Computed values

Calculations on substitutional silicon on the arsenic site (site 1 of 2) in Ca8As5Se (I-4, #82) (1 in 10) with LDA (remark: doubtful: it includes the strain energy of another functional's geometry) yield a substitution energy E_sub of 2.43 eV.
Calculations on rubidium potassium copper phosphide (Rb3K2CuP2) (R-3m, #166) with r2SCAN yield a theoretical band-gap energy of 1.38 eV.
Calculations on ordered Sr0.5Ca1.5Cd2P3 (Cm, #8) with PET-OMAD-S (machine-learned potential) yield a volume of 22.0 Å3/atom.
Calculations on thallium iron chloride (Tl3FeCl5) (Fmmm, #69) with HSE12s (remark: doubtful) yield a theoretical maximum bandgap in the neighbourhood of the Fermi energy of 3.871 eV.
Calculations on yttrium gallium germanide (Y2GaGe2) (C2/m, #12) with HSEsol yield a N(E) within ~0.4 eV of EF of 0.378 states/eV per atom.
With r2SCAN, we obtain for strontium magnesium zinc germanide (SrMgZn2Ge2) (P-3m1, #164) a theoretical band-gap energy of 0.00 eV.
Calculations on substitutional potassium on the strontium site in orthorhombic strontium stannate (Pnma, #62) (1 in 8) with HSE06 yield a substitution energy E_sub of 5.88 eV.
With r2SCAN, we obtain for the (100) surface plane of TaNi5 intermetallic (Cmmm, #65) (7.2 Å film) an electron work function of 4.66 eV.
With HSE06, we obtain for the (100) surface plane of Co3PtPd2 intermetallic (C2/m, #12) (16.4 Å film) a N(E) within ~0.2 eV of EF of 0.338 states/eV per atom, a spin polarization around the Fermi energy of -25.14 % and a largest local magnetic moment (spin contribution) of 2.398 μB.
With HSE06, we obtain for substitutional iridium on the platinum site (next to 8 Pt and 4 V) in V2Pt3 intermetallic (I4/mmm, #139) (1 in 15) a substitution energy E_sub of 0.22 eV.
With HSE06, we obtain for a (010)-oriented Al5NP3As surface (Imm2, #44) (7.5 Å film) a theoretical min. direct gap of 1.796 eV.
With r2SCAN, we obtain for the (11-20) surface of MgScS2 (R-3m) (10.8 Å film) an electron work function of 3.15 eV.